DFT results

* HfZr3Sn2As2 (P3m1, no. 156): r²SCAN density of states N(E) averaged over approximately E_F ± 0.2 eV 0.676 states/eV per atom
* CaLaIrZn (Amm2), -0.75% uniaxial strain along [001]: GGA-PBEsol density of states N(E) averaged over approximately E_F ± 0.2 eV 0.688 states/eV per atom, Fermi velocity averaged over the Fermi surface 3.527 10⁵ m/s, energy relative to the unstrained structure 0.203 meV/atom, uniaxial stress (tension positive) -0.472 GPa
* TaNbRh6 (P4/mmm, no. 123), biaxial ε_∥ = -3%, (001) plane: AM05 density of states N(E) averaged over approximately E_F ± 0.2 eV 0.547 states/eV per atom
* MnCuNi2Al4 (P4/mmm, no. 123): AM05 density of states N(E) averaged over approximately E_F ± 0.2 eV 0.429 states/eV per atom, spin polarization ratio near the Fermi energy -7.16 %, largest local spin magnetic moment μ_spin 2.261 μB